{"compound": "bare W(110)", "system": "ordered monolayer of the phosphonic acid C8H19O3P (R-PO(OH)2 → RPO3H* + ½ H2, R = octyl), 4.72 molecules per nm², 1 per cell", "method": "BEEF-vdW on rev-vdW-DF2 geometries", "remark": "not checked against measurements", "reaction energy per molecule (from the uncoated surface and the gas, negative if favourable) [eV]": -2.76, "work function of the uncoated surface [eV]": 5.07}
{"compound": "Al2O3 on Si(001)", "system": "model's 63 O atoms bonded to three Al in the amorphous Al2O3 in a stack", "method": "PBEsol on HSE06 geometries", "remark": "atoms' shifts narrowly missed their lab check; one small model of the interface", "mean initial-state O 1s binding-energy shift (relative to the mean line inside the amorphous Al2O3) [eV]": -0.01, "lowest initial-state O 1s binding-energy shift (relative to the mean line inside the amorphous Al2O3) [eV]": -1.02, "highest initial-state O 1s binding-energy shift (relative to the mean line inside the amorphous Al2O3) [eV]": 0.88}
{"compound": "wurtzite-structure GaN containing 8.33 at.% calcium and 8.33 at.% titanium relative to total cations", "system": "stress-free, one quasi-random Ga40Ca4Ti4N48 cell", "method": "r2SCAN+rVV10", "remark": "not checked against measurements", "longitudinal sound speed along c at open circuit [km/s]": 7.55}
{"compound": "bare Cu(111) surface", "system": "reaction RuO4 → RuO3* + O* at a full inhibitor layer of HCOOH (bound by HCOOH → CHO2* + ½ H2; 6.7 per nm²), less one molecule per cell,, 1.48 nm² cell, gas at 10 Pa", "method": "transition-state theory on optB88-vdW//r2SCAN+rVV10", "remark": "not checked against measurements; from a constrained structure, not a true saddle; its electronic state is in doubt; the inhibitors move aside, over an unknown barrier; the product can fall back, so it assumes a further step that takes 1 s; with estimated vibrations", "log10 of the net rate per site in s⁻¹, ignoring competing reactions (150 °C)": 0.1, "log10 of the net rate per site in s⁻¹, ignoring competing reactions (250 °C)": 0.3, "log10 of the net rate per site in s⁻¹, ignoring competing reactions (350 °C)": 0.4}
{"compound": "(benzene)(1,3-cyclohexadiene)ruthenium adsorbed on amorphous Al2O3 with 7.2 OH per nm²", "system": "coverage 0.90 per nm², intact", "method": "r2SCAN+rVV10", "remark": "one small patch, and a learned potential made the glass; the surface is metastable, as it has a lower form", "net Bader charge on the adsorbate [e]": 0.03, "vacuum level shift on adsorption [eV]": -0.22}
{"compound": "the gas-phase dissociative ionization e⁻ + B(OH)2 → B(OH) + OH⁺ + 2 e⁻", "method": "PBE0-D3(BJ)//ωB97X-D3(BJ)", "remark": "not checked against measurements", "thermochemical threshold energy at 0 K [eV]": 17.34}
{"compound": "w-AlN:Y with Y at 8.33% of cation sites, located in every other (0001) cation plane", "system": "stress-free, Al44Y4N48 cell, uniform polarization reversal through the layered hexagonal structure", "method": "LDA", "spontaneous polarization (half the charge switched along c) [μC/cm²]": 128.2}
{"compound": "I⁺ formation from CaI⁺ by Ca loss in the gas phase", "method": "ωB97M-V//ωB97X-D3(BJ)", "remark": "not checked against measurements", "dissociation energy at 0 K [eV]": 7.02}
{"compound": "nickel (110) surface, bare before adsorption, with 11.8 × 10¹⁴ H atoms/cm² adsorbed", "system": "0.68 nm² cell", "method": "r2SCAN+rVV10", "remark": "from a provisional projection; its electronic state is in doubt", "mean ICOHP of the intact back bonds to Ni before the modification (surface Ni bonded to 1 H of the added atoms) [eV]": -1.05, "mean ICOHP of the intact back bonds to Ni after the modification (surface Ni bonded to 1 H of the added atoms) [eV]": -0.98}
{"compound": "fluorine substituting for oxygen in amorphous gallium zinc oxide with Ga:Zn = 1:1", "system": "at an O site originally bonded to Ga at 1.91 Å, Zn at 1.98 Å, Zn at 2.00 Å, Zn at 2.02 Å", "method": "DD-PBE0", "remark": "a learned potential made the glass; not checked against measurements; one site in one model", "reaction energy of filling the O vacancy (negative if favourable) (from ½F2, charge 0 when empty and +1 when filled, Fermi level at the conduction band minimum) [eV]": -4.37, "reaction energy of filling the O vacancy (negative if favourable) (from ½F2, charge +2 when empty and +1 when filled, Fermi level at the conduction band minimum) [eV]": -4.66}
{"compound": "the reaction CH3C(CH2)CH2* → CH3C(CH)CH2* + H* on Al-terminated RuAl(100)", "method": "harmonic transition-state theory on optB88-vdW//rev-vdW-DF2", "remark": "the same calculation in rev-vdW-DF2 missed its lab check on barriers", "log10 of the forward rate constant in s⁻¹ (200 °C)": -1.4, "log10 of the forward rate constant in s⁻¹ (300 °C)": 1.2, "log10 of the forward rate constant in s⁻¹ (400 °C)": 3.0, "log10 of the backward rate constant in s⁻¹ (300 °C, per site at unit coverages)": 5.7}
{"compound": "gas-phase dissociation AsH(tBu) → As(tBu) + H", "method": "PBE0-D3(BJ)//ωB97X-D3(BJ)", "remark": "not checked against measurements", "bond dissociation energy at 0 K [eV]": 2.85}